With rVV10, we obtain for HfTiS₄ in C2/c a volume of 21.2 Å³/atom.

With GW (G0W0@r²SCAN), we obtain for NaScRuH6 in F-43m (on the lattice of NaYRuH6) a calculated band gap of 3.50 eV.

Calculations on CsIF₆ in R-3m with GGA-PBEsol yield an elastic constant C33 of 14.42 GPa, an elastic constant C44 of 2.48 GPa and a Poisson's ratio (Hill average) of 0.347.

Calculations on Al₂NP in P3m1 ((0001) in-plane biaxial strain of -0.5%) with HSE yield a calculated smallest direct gap of 0.595 eV.

Calculations on SnCl₂ in C2/m ((100) in-plane biaxial strain of +2.4%) with r²SCAN+rVV10 yield a lowest optical phonon at the zone centre (negative if imaginary) of -61.33 cm⁻¹.

Calculations on Hg₃Zn₄Te₇ in I-4m2 with GGA-PBEsol (remark: without LO-TO splitting) yield a highest zone-center phonon frequency of 188 cm-1.

With HISS, we obtain for GaInSb₂Te₆ in Imm2 a calculated band gap of 0.00 eV.

Calculations on Li₅VO₅ in C2/m with vdW-DF-cx yield a formation energy of -2.27 eV/atom.

Calculations on Ca2PdAgP2 in P-6m2 with GGA-PBEsol yield a density of states within about 0.2 eV of the Fermi level of 0.274 states/eV per atom, a shear modulus (Hill average) of 35.75 GPa, a Young's modulus (Hill average) of 93.16 GPa, an elastic constant C11 of 168.1 GPa, an elastic constant C12 of 100.0 GPa and an elastic constant C13 of 36.34 GPa.

With DFT-LDA, we obtain for Ba3HfZr2O9 in P-3m1 a calculated band gap of 3.20 eV.

With HSE, we obtain for rock salt CaO (+1.6% [110] uniaxial strain, lateral dimensions fixed) a calculated smallest direct gap of 5.690 eV. Measurements on unstrained CaO (NaCl structure, Fm-3m) find a smallest direct gap of 6.88 eV (2 K, at X).

With RS-DDH, we obtain for 2H-SnS2 in P-3m1 (+2.25% shear strain between [1-100] and [0001]) a calculated smallest direct gap of 2.761 eV. In experiments on unstrained SnS2 (CdI2 type, P-3m1), the smallest direct gap is 2.88 eV (single crystal, forbidden direct transitions, optical absorption).

With r²SCAN, we obtain for RbKAg2Te2 in P-3m1 a mean electron effective mass of 0.11 m_e.

With GGA-PBEsol, we obtain for KClF₂ in C2/m a density of 2.107 g/cm³, a mean distance to the nearest neighbour of 2.066 Å, a lattice constant a of 7.539 Å, a lattice constant b of 4.305 Å, a lattice constant c of 5.628 Å and a β of the conventional cell of 103.9 °.

Calculations on MnCo₂Ga₃ in P4/mmm (biaxially strained by -3.6% in the (110) plane, cell otherwise fixed) with DFT-LDA yield a density of states within about 0.2 eV of the Fermi level of 0.450 states/eV per atom, a spin polarisation near the Fermi level of -10.46 % and a largest spin moment on one atom of 2.142 μB.

With GGA-PBEsol, we obtain for BaPtGa in P6₃/mmc a resistivity times mean free path, ρλ (along c) of 17.07 10⁻¹⁶ Ω m², a Poisson's ratio (Hill average) of 0.412, a longitudinal speed of sound in a polycrystal of 3.003 km/s, a transverse speed of sound in a polycrystal of 1.159 km/s and an elastic Debye temperature of 132.7 K.